HISS gives a nitrogen-vacancy complex in Ge (net magnetization 0 μB (q = -1), 1 μB (q = -2)) (remark: the spin is unsure; other motions may carry the capture; such barriers missed their lab check, and real ones can be far lower) a Marcus activation energy for hole capture by the defect in charge state -2 of 0.42 eV.
HISS predicts that a complex of interstitial fluorine and a silicon-site vacancy in zinc-blende Si<sub>0.5</sub>Ge<sub>0.5</sub> (chemically ordered alloy, total spin moment of 1 μ_B in the 0 charge state and 2 μ_B in the -1 charge state) (remark: the same atoms are lower as another defect; the spin is unsure; other motions may carry the capture; such barriers missed their lab check, and real ones can be far lower) has a ΔE<sub>b</sub> for e⁻ capture (Marcus), initial charge state 0 of 0.09 eV.
HISS predicts that interstitial ruthenium in GaN (net magnetization 0 μB (q = +2), 1 μB (q = +1)) (remark: one charge is never the lowest (negative U); such barriers missed their lab check, and real ones can be far lower) has a ΔE<sub>b</sub> for e⁻ capture (Marcus), initial charge state +2 of 0.00 eV, a classical hole-capture energy barrier from the crossing of the configuration-coordinate curves, initial charge +1 of 1.12 eV and a Marcus activation energy for hole capture by the defect in charge state +1 of 1.02 eV.
HISS predicts that substitutional silver in Si (net magnetization 1 μB (q = 0), 2 μB (q = -1)) (remark: the spin is unsure; other motions may carry the capture; the carrier changes its orbital on the way; such barriers missed their lab check, and real ones can be far lower) has a Marcus activation energy for hole capture by the defect in charge state -1 of 1.07 eV.
HSE predicts that a gallium-site vacancy in beta-Ga<sub>2</sub>O<sub>3</sub> (space group #12) (Ga sublattice position coordinated by 4 O atoms, mean separation 1.84 Å, total spin magnetization 2 μB (charge state -1), 1 μB (charge state -2), metastable state of the -2 defect) (remark: one charge is never the lowest (negative U); the carrier changes its orbital on the way; the host also self-traps holes; such barriers missed their lab check, and real ones can be far lower) has a Marcus activation energy for hole capture by the defect in charge state -2 of 0.19 eV.
HSE predicts that a substitutional copper impurity at the indium site in bixbyite In<sub>2</sub>O<sub>3</sub> (In site with O coordination number 6 and average bond distance 2.18 Å, supercell moment 3 μB for charge +1, 2 μB for charge 0) (remark: the spin is unsure; from an extrapolated curve; such barriers missed their lab check, and real ones can be far lower) has a ΔE<sub>b</sub> for e⁻ capture (Marcus), initial charge state +1 of 0.60 eV.
HSE predicts that interstitial rhodium in α-Al<sub>2</sub>O<sub>3</sub> (net magnetization 1 μB (q = +2), 2 μB (q = +1)) (remark: the carrier changes its orbital on the way; such barriers missed their lab check, and real ones can be far lower) has a ΔE<sub>b</sub> for e⁻ capture (Marcus), initial charge state +2 of 1.00 eV and a Marcus activation energy for hole capture by the defect in charge state +1 of 0.83 eV.
r²SCAN gives interstitial titanium in monoclinic HfO<sub>2</sub> (net magnetization 0 μB (q = +2), 1 μB (q = +1)) (remark: the spin is unsure; a lower electronic state was found; such barriers missed their lab check, and real ones can be far lower) a ΔE<sub>b</sub> for e⁻ capture (Marcus), initial charge state +2 of 0.07 eV.
r²SCAN predicts that Ga on Zn's site next to a vacancy of O in InGaZnO4 (space group P2/m) (with its cations ordered, on the O site with 2 Ga + 2 Zn neighbours at a mean 1.99 Å, net spin 1 μB at charge +2 and 0 μB at charge +1, in a metastable form at charge +2) (remark: one charge is never the lowest (negative U); the pair isn't bound at some charges; such barriers missed their lab check, and real ones can be far lower) has a ΔE<sub>b</sub> for e⁻ capture (Marcus), initial charge state +2 of 0.00 eV, a classical hole-capture energy barrier from the crossing of the configuration-coordinate curves, initial charge +1 of 0.05 eV and a Marcus activation energy for hole capture by the defect in charge state +1 of 0.03 eV.
DD-r²SCAN gives a substitutional yttrium impurity at the silicon site in β-Si<sub>3</sub>N<sub>4</sub> (space group #176) (net magnetization 1 μB (q = 0), 0 μB (q = -1)) (remark: such barriers missed their lab check, and real ones can be far lower) a Marcus activation energy for hole capture by the defect in charge state -1 of 0.03 eV.
HSE gives a substitutional tungsten impurity at the hafnium site in ordered Hf<sub>0.5</sub>Zr<sub>0.5</sub>O<sub>2</sub> (space group #7) (net magnetization 1 μB (q = +1), 2 μB (q = 0)) (remark: the host also self-traps holes; such barriers missed their lab check, and real ones can be far lower) a Marcus activation energy for hole capture by the defect in charge state 0 of 1.67 eV.
r²SCAN gives an oxygen-site vacancy in cubic Y<sub>2</sub>O<sub>3</sub> (net magnetization 0 μB (q = +2), 1 μB (q = +1)) (remark: such barriers missed their lab check, and real ones can be far lower) a ΔE<sub>b</sub> for e⁻ capture (Marcus), initial charge state +2 of 0.54 eV.
r²SCAN gives a silicon-site vacancy in 4H-SiC (k-type Si site, M = 3 μB (q = -1), M = 2 μB (q = -2), metastable structure at q = -1) (remark: the carrier changes its orbital on the way; such barriers missed their lab check, and real ones can be far lower) a ΔE<sub>b</sub> for e⁻ capture (Marcus), initial charge state -1 of 0.09 eV.
DD-r²SCAN predicts that a substitutional zinc impurity at the lanthanum site in hexagonal La<sub>2</sub>O<sub>3</sub> (net magnetization 1 μB (q = 0), 0 μB (q = -1)) (remark: the same atoms are lower as another defect; the host also self-traps holes; such barriers missed their lab check, and real ones can be far lower) has a Marcus activation energy for hole capture by the defect in charge state -1 of 0.01 eV.